First-principles data

- Sc2In2AlGa3N8 [C2/m]: DFT (PBEsol) computed band gap 0.97 eV
- SiC [P-6m2, hexagonal]: HSE06 hybrid DFT computed smallest direct gap 2.683 eV; vs lab value: SiC (3C, F-43m): smallest direct gap = 5.8 eV (X5v-X1c critical point transition, assigned with band calculation, reflectivity)
- Ti2CGe MAX phase [P63/mmc, hexagonal]: DFT (PBE) (remark: doubtful: the average over energy may be far from the value at the Fermi level itself, and can even change the other way) density of states within about 0.4 eV of the Fermi level 0.417 states/eV per atom
- LaPd2Sb2 [P4/nmm]: AM05 density of states within about 0.2 eV of the Fermi level 0.370 states/eV per atom
- InGa3As3Sb [Cm]: PET-OMAD-S (machine-learned potential) (remark: without LO-TO splitting) top optical phonon 253 cm-1
- ilmenite-type ZnGeO3 [R-3, rhombohedral]: r2SCAN meta-GGA computed widest gap near the Fermi level 2.722 eV, computed gap between filled and empty levels 2.722 eV
- Li-Bi compound Li3Bi [P63/mmc, hexagonal], (0001) facet, d_slab = 12.8 Å: DFT (PBE) ionization energy 3.03 eV; vs lab value: Li3Bi (Fm-3m): ionisation energy = 3.6 eV (photoemissive threshold)
- HfTi3N4 (hafnium titanium nitride) [P4/mmm, tetragonal]: DFT (PBE) density of states within about 0.4 eV of the Fermi level 0.404 states/eV per atom
- InGa2As3 (indium gallium arsenide) [Imm2, orthorhombic], (010) facet, d_slab = 18.3 Å: PBE+D3 computed smallest direct gap 0.702 eV
- Ni2GeSi [Pmn21], (010) surface, 15.8 Å film: PET-OMat-S (machine-learned potential) surface energy 1.54 J/m2
- (11-20) LiNbO3-type MgSiO3 surface, d_slab = 4.9 Å: DFT (PBEsol) (remark: doubtful: it includes the strain energy of another functional's geometry) surface energy 1.29 J/m2
- Pd-Cd compound PdCd3 [Pm-3m, cubic], (111) facet, d_slab = 7.2 Å: DFT (PBE) (remark: doubtful: the k-mesh, or the interpolation on it, may be too coarse) density of states within about 0.2 eV of the Fermi level 0.439 states/eV per atom
- Ni3Sn2Sb2 [C2/m]: SevenNet-0 (machine-learned potential) (remark: without LO-TO splitting) top optical phonon 190 cm-1
- Mg3P2 [Pn-3m]: HSE06@PBE computed smallest direct gap 1.916 eV; vs lab value: Mg3P2 (Ia-3): band gap = 1.6 eV (approximate value)
- InF3 (indium fluoride) [R-3c, rhombohedral], Sn replacing In, Sn doping level: 12.5%: DFT (PBE) (remark: doubtful) net spin moment of the cell 0.406 μB, largest spin moment on one atom 0.140 μB
- RuIrO4 [P-421m], (100) surface, 8.9 Å film: DFT-LDA density of states within about 0.2 eV of the Fermi level 0.785 states/eV per atom